Simulation summary

AgGa [P-6m2] by r²SCAN => mean Bader basin volume (Ag) 17.7 Å³, mean Bader basin volume (Ga) 16.2 Å³
Ni5PdAl6 [Cmmm] by r²SCAN => states at the Fermi level per eV per atom of its element (Ni 3d) 0.46, states at the Fermi level per eV per atom of its element (Pd 4d) 0.18, states at the Fermi level per eV per atom of its element (Al 3p) 0.24
SrTcH9 [P6_3/mmc] by r²SCAN => electron density of states mass 1.3 m_e, effective density of conduction states at 300 K 3.9e+19 per cm³, distance to the next conduction band 1.00 eV, hole mass 0.91 m_e, hole density of states mass 1.4 m_e, effective density of valence states at 300 K 4.2e+19 per cm³
RbAuTlSb [Amm2] by r2SCAN+rVV10 => energy of formation -0.28 eV per atom
aeschynite-type CaTa2O6 by r²SCAN => mean Bader basin volume (Ca) 11.7 Å³, mean Bader basin volume (Ta) 9.1 Å³, mean Bader basin volume (O) 13.6 Å³
C17H13N [C2/c] by r2SCAN + SOC => valence spin splitting 0.00 meV, valence spin splitting coefficient α 0.00 eV Å, conduction spin splitting 0.00 meV, conduction spin splitting coefficient α 0.00 eV Å
Na2CrHf2S6 [C2/m] by r²SCAN => cohesive energy with spin-orbit coupling 4.80 eV/atom
Na2Rh2GeSe6 [C2/m] by r²SCAN => field gradient Vzz (Ge) 4.43 ×10²¹ V/m², field gradient's asymmetry (Ge) 0.74, quadrupole coupling size (Ge) 21.0 MHz, highest NQR line (Ge) 3.34 MHz
Ca2MgGa2 [C2/m] by r²SCAN => reflectance (450 nm) 49 %, reflectance (550 nm) 61 %, reflectance (633 nm) 62 %, reflectance (650 nm) 62 %
PdAg4 [C2/m] by r²SCAN => interband ε2 (3 eV) 6.0, interband ε2 (5 eV) 3.6
LaCoAsN [P4/nmm] by r²SCAN => field gradient Vzz (N) 3.50 ×10²¹ V/m², field gradient's asymmetry (N) 0.00, quadrupole coupling size (N) 1.73 MHz, highest NQR line (N) 1.30 MHz
MgPt7Ge2Bi2 [I4/mmm] by r²SCAN => field gradient Vzz (Mg) -0.28 ×10²¹ V/m², field gradient's asymmetry (Mg) 0.00, quadrupole coupling size (Mg) 1.33 MHz, highest NQR line (Mg) 0.400 MHz, field gradient Vzz (Ge) -9.36 ×10²¹ V/m², field gradient's asymmetry (Ge) 0.00
SrPd3In3 [P6_3/m] by r²SCAN => interband ε2 (3 eV) 7.5, interband ε2 (5 eV) 4.4
Nb2MnCo9 [P4/mmm] by r²SCAN => volume 11.9 Å³ per atom
C12H24Al2F12N24Zn3 [R-3] by r2SCAN+rVV10 => hole mass (in the ab plane) 30 m_e, hole mass (along c) 5.1 m_e
KSb4F13 [I4/m] by r2SCAN+rVV10 => electron density of states mass 2.7 m_e, effective density of conduction states at 300 K 1.1e+20 per cm³, distance to the next conduction band 0.32 eV, hole mass 6.8 m_e, hole density of states mass 8.0 m_e, effective density of valence states at 300 K 5.7e+20 per cm³
Sc3NbCo8 [R3m] by r²SCAN => net moment 0.69 μB per atom
Hg(OH)F [P2_12_12_1] by r²SCAN => mean Bader basin volume (Hg) 20.3 Å³, mean Bader basin volume (O) 14.3 Å³, mean Bader basin volume (H) 1.3 Å³, mean Bader basin volume (F) 15.2 Å³
CaZnGa [P63/mmc] by r²SCAN => width of hyperbolic range 0.00 eV, mean interband ε2 from 800 to 2500 nm 16
HfPd7P2 [I4/mmm] by r²SCAN => resistivity times mean free path along worst axis 34.5 ×10⁻¹⁶ Ω m²
LaSbO3 [P2_1/m] by r2SCAN+rVV10 => field gradient Vzz (La) 19.9 ×10²¹ V/m², field gradient's asymmetry (La) 0.73, quadrupole coupling size (La) 99.2 MHz, highest NQR line (La) 20.0 MHz, field gradient Vzz (Sb) -36.2 ×10²¹ V/m², field gradient's asymmetry (Sb) 0.06
Mg6ZnBi [Amm2] by r²SCAN => resistivity times mean free path along worst axis 16.9 ×10⁻¹⁶ Ω m²
LaGa3Ge [Cmcm] by r²SCAN => plasma frequency 4.95 eV, rms Fermi velocity 7.22 ×10⁵ m/s, resistivity times mean free path 15.7 ×10⁻¹⁶ Ω m², lowest plasma frequency 4.42 eV, highest plasma frequency 5.80 eV, resistivity times mean free path along best axis 11.7 ×10⁻¹⁶ Ω m²
C12H8CuN10 [P2_1/c] by r2SCAN+rVV10 => electrons per atom (filled shells, Cu 3d) 9.2, band centre from the valence band top (filled shells, Cu 3d) -2.12 eV, electrons per atom (filled shells, C 2p) 2.4, band centre from the valence band top (filled shells, C 2p) -5.33 eV, electrons per atom (filled shells, N 2p) 3.7, band centre from the valence band top (filled shells, N 2p) -3.94 eV